{"formula": "GeSeS", "sg": "No. 7", "xc": "r²SCAN+D4", "volume per atom [A^3/atom]": 26}
{"formula": "MnU2N3", "sg": "Immm", "xc": "r2SCAN", "net magnetic moment μ [μB/atom]": 0.3}